Crystal, Symmetry, System, Method, Remark, Result
gallium arsenide, F4̄3m, "Sn_Ga at the As core of the 30° Shockley partial dislocation, Burgers vector 1/6⟨112⟩, line along ⟨110⟩, glide plane (111), core structure: glide set, with its core atoms paired along the line, one defect per 16.0 Å of line", HSE06 on r2SCAN geometries, "the same calculation in r2SCAN missed its lab check in Si; the core shifts or is rebuilt, so it depends on the defects' spacing; includes the potential of a charged line, which depends on the cell", "defect–dislocation binding energy at EF = EV + 0.12 eV, positive for attraction -0.02 eV; defect–dislocation binding energy at EF = EV + 0.93 eV, positive for attraction 0.51 eV"
Si, Fd-3m, "Zn on Si's site at the Lomer edge dislocation, Burgers vector 1/2⟨110⟩, line along ⟨110⟩, glide plane (001), core structure: 5/7 ring, one defect per 15.4 Å of line", DFT (r2SCAN), "this method missed its lab check; may be much too strong, as the cell's other dislocations add to the shear; the crystal between the cell's cores is strongly sheared", "defect–dislocation binding energy at EF = EV + 0.21 eV, positive for attraction 1.07 eV; defect–dislocation binding energy at EF = EV + 0.54 eV, positive for attraction 1.22 eV"
silicon carbide, P6₃mc, "Ta substituting for Si at the 90° Si-core basal Shockley partial, 4H polytype, Burgers vector 1/3⟨1-100⟩, line along ⟨11-20⟩, glide plane (0001), core structure: glide set, with the single-period reconstruction, one defect per 12.3 Å of line", DFT (r2SCAN), this method missed its lab check in Si, "defect–dislocation binding energy at EF = EV + 0.51 eV, positive for attraction 0.83 eV; defect–dislocation binding energy at EF = EV + 2.07 eV, positive for attraction 1.56 eV"